At the HSE06 on r2SCAN geometries level, bulk AlP (F-43m) in which S substitutes for 6.25% of the P (N_S = 1.5×10²¹ cm⁻³) (neutral dopants in a periodic supercell, undoped r2SCAN lattice parameters, without SOC) (remark: not checked against measurements) shows a band velocity renormalization v/v_undoped at the Fermi surface (corrected for Brillouin-zone folding) of 1.03, an unfolded spectral weight at the Fermi level of 95 %, a S-projected weight of the band at E_F of 4.2 % and a projected weight of the undoped band on the atom to be replaced, at the Fermi surface of 2.6 %.